Calculated properties

At the AM05 level, C in #227 shows an ωTO(Γ) of 1313 cm-1 and a wavenumber of the LO mode at the zone centre of 1313 cm-1. As measured, it has a zone-centre TO phonon of 1332.3 cm⁻¹ (diamond, unstressed, approximate value, Raman) and a zone-centre LO phonon of 1332 cm⁻¹ (diamond).
At the r2SCAN+rVV10 level, orthoferrite YFeO3 (remark: the highest polar mode's) shows an ωTO(Γ) of 551 cm-1.
According to BLYP, NiWO4 in #13 (remark: the highest polar mode's) has an ωTO(Γ) of 783 cm-1.
According to revTPSS, cubic AlN in #216 has an ωTO(Γ) of 645 cm-1. Experiment gives it a zone-centre TO phonon of 655 cm⁻¹ (zincblende).
At the DFT-r2SCAN level, trippkeite (CuAs2O4) (remark: the highest polar mode's) shows an ωTO(Γ) of 749 cm-1.
At the r2SCAN+D4 level, cubic NbC shows an ωTO(Γ) of 516 cm-1. Experimentally, it has a zone-centre TO phonon of 17 THz (zone-centre optical mode, TO and LO not distinguished).
At the BEEF-vdW level, manganosite (MnO) shows an ωTO(Γ) of 178 cm-1. In the lab, MnO (Fm-3m) shows a zone-centre TO phonon of 262 cm⁻¹ (infrared reflectivity oscillator fit).
According to r2SCAN+D4, vacancy-ordered double perovskite Cs2SnI6 (remark: the highest polar mode's) has an ωTO(Γ) of 160 cm-1.
At the HSEsol level, Ca12Al14O33 in #82 (remark: the highest polar mode's) shows an ωTO(Γ) of 946 cm-1.
According to DFT-PBEsol, Ca(OH)2 in P-3m1 (remark: the highest polar mode's) has an ωTO(Γ) of 3660 cm-1.
According to PET-MAD, harmonic, on a structure that the potential relaxed and DFT didn't, rock-salt NaCl has an ωTO(Γ) of 173 cm-1. In experiments on NaCl (Fm-3m), the zone-centre TO phonon is 165 cm⁻¹ (rock salt).
According to DFT-r2SCAN, CdSiP2 in I-42d (remark: the highest polar mode's) has an ωTO(Γ) of 477 cm-1.
At the rev-vdW-DF2 level, rock-salt EuTe shows an ωTO(Γ) of 119 cm-1. As measured, it has a zone-centre TO phonon of 111.7 cm⁻¹ (2 K, IR measurements).
According to HSEsol, rhombohedral Bi2Te3 (remark: the highest polar mode's) has an ωTO(Γ) of 139 cm-1.
At the HSEsol level, pyrope garnet Mg3Al2Si3O12 (remark: the highest polar mode's) shows an ωTO(Γ) of 996 cm-1.
According to HSE06+D3, ilmenite CoTiO3 (remark: D3 may have made this false; the highest polar mode's) has an ωTO(Γ) of 712 cm-1.